{"compound": "hcp Ru asymmetric 70° GB (10 -6 -4 1)/(8 -6 -2 -9) with interstitial O", "system": "stability rank 3 (of 137 sites, from the most stable down) by ML interatomic potential, 0.99 solute atoms per nm² of area", "method": "LAK + Landauer transport", "remark": "the same calculation in r2SCAN missed its lab check on pure metals' clean boundaries", "added area-specific resistance vs. the undoped boundary [fΩ m²]": 0.013, "area-specific resistance [fΩ m²]": 0.779, "mean electron reflection probability for incidence from the (10 -6 -4 1) grain [%]": 52.3, "mean electron reflection probability for incidence from the (8 -6 -2 -9) grain [%]": 58.0, "Landauer conductance per unit area [×10¹⁵ S/m²]": 0.7084}
{"compound": "interstitial N at the (103)[010] symmetric tilt grain boundary in C11b MoSi2", "system": "one solute atom per 0.99 nm²", "method": "DFT-PBEsol", "remark": "not checked against measurements", "Δ(2γ_int) per solute atom in the Rice-Wang model, solute at its most stable site on either fracture surface (negative = embrittling) [eV]": -2.72}
{"compound": "InGaZnO4 (amorphous)", "system": "O atom (bonded to 1 In and 3 Zn; 3.41 Å from the defect) at an O vacancy (charge 0; the missing O was bonded to 2 In, 1 Ga and 1 Zn; nearest metals In at 1.8 Å, Zn at 1.9 Å, Ga at 2.2 Å, In at 2.7 Å and Zn at 3.2 Å)", "method": "HSE06 on r²SCAN geometries", "remark": "such values missed their lab check; a learned potential made the glass", "oxygen-17 quadrupolar coupling C_Q [MHz]": 3.72}
{"compound": "HCl-mediated Si–N bond cleavage in the Si(NHSiH3)2F-NHSiH3 cluster model of SiN_x in water", "system": "1 M pre-complexed etchant, +3 explicit H2O, associative route", "method": "ωB97M-V/C-PCM//B3LYP-D4", "remark": "this method missed its lab check; ωB97M-V's Si-N barriers are far below those from measured etch rates", "ΔG‡(25 °C, largest rise from reactants or any earlier minimum, incl. off-path) [kJ mol⁻¹]": 83.0, "log10 of the per-bond transition state theory rate in s⁻¹ at 25 °C with 1 M preformed etchant complex": -1.7}
{"compound": "hexagonal lanthanum sesquioxide", "system": "Co-for-La substitution, lowest-energy configuration for each charge state", "method": "DFT-r2SCAN", "remark": "the supercell may bias an open shell's anisotropy; not checked against measurements", "slope of the defect formation energy versus biaxial strain in the (001) plane (tensile positive) for charge state 0 [meV/%]": 174, "lowest slope of formation energy vs. tensile strain among defect orientations, uniaxial stress along [100], charge 0 [meV/%]": 25, "rate of change of the formation energy with uniaxial-stress tensile strain along [100], q = 0, highest value over orientations [meV/%]": 38}
{"compound": "cubic ordered In0.75Al0.25As", "space_group": "P-43m", "system": "Na-for-In substitution, chemically ordered alloy", "method": "DFT-HSE06", "remark": "spin-orbit coupling matters here, and is left out; may be too deep; a charge may not be stable", "(0/1−) acceptor level above the valence band [eV]": 0.41, "(0/1−) acceptor level below the conduction band [eV]": 0.63, "(1−/2−) double acceptor level above the valence band [eV]": 0.47, "(1−/2−) double acceptor level below the conduction band [eV]": 0.56}
{"compound": "polar orthorhombic Hf0.5Zr0.5O2 (space group Pca2_1) with 12.5% of the cations replaced by Gd and 12.5% by Nb", "system": "all stresses relaxed to zero, one SQS model Hf12Zr12Gd4Nb4O64, homogeneous (not domain-wall) switching with polar and spacer layers swapped", "method": "HSE06 on r²SCAN+rVV10 geometries", "remark": "not checked against measurements", "ferroelectric switching barrier [meV per formula unit]": 23.3}
{"compound": "aqueous cleavage of the B-O bond of [B(OH)F2-OSiH3]⁻ (a cluster model of borosilicate glass) by HF with H3O⁺", "system": "3 further explicit waters, etchant at 1 mol/L, its parts already together, dissociative path", "method": "r²SCAN-D4/SMD//B3LYP-D4", "remark": "this method missed its lab check; no saddle was found, so a constrained structure stands in for it", "free energy of the second transition state (B–F bond formation and hydrogen transfer) with respect to the isolated reactants at 25 °C [kJ mol⁻¹]": 34.2}